1. AlBNAs in P1, neutral N vacancy, 36-atom cell, from the pure elements: PBEsol (remark: doubtful: a reported test of magnetic order or of stability may not show what is said of it) ΔEf 3.9 eV
2. Zr2Se3S in Cm, ultrathin sheet, number of layers: 1: PBE0@PBE ionization energy 6.5 eV